a-InGaZnO (In:Ga:Zn = 5:1:3), 24 Zn atoms, quenched sample no. 4, free of defects
functional: r²SCAN
remark: not checked against measurements; a learned potential made the glass
standard deviation over atoms of the initial-state Zn 1s shift: 0.28 eV
lowest initial-state Zn 1s binding-energy shift (relative to their mean): -0.40 eV
highest initial-state Zn 1s binding-energy shift (relative to their mean): 0.65 eV

a-InGaZnO (In:Ga:Zn = 2:1:1), 18 Zn atoms, quenched sample no. 7, free of defects
functional: r²SCAN
remark: not checked against measurements; a learned potential made the glass
standard deviation over atoms of the initial-state Zn 1s shift: 0.28 eV
lowest initial-state Zn 1s binding-energy shift (relative to their mean): -0.41 eV
highest initial-state Zn 1s binding-energy shift (relative to their mean): 0.70 eV